Simulation summary

Zr4Rh12P [Im-3m, cubic] | r2SCAN | shortest Rh–P bond length: 2.19 Å | NN Rh–Rh separation: 2.71 Å | shortest Zr–Rh bond length: 2.84 Å
NaAcPo2 [R-3m] | r2SCAN+rVV10 | shortest Na–Po bond length: 3.35 Å | shortest Ac–Po bond length: 3.41 Å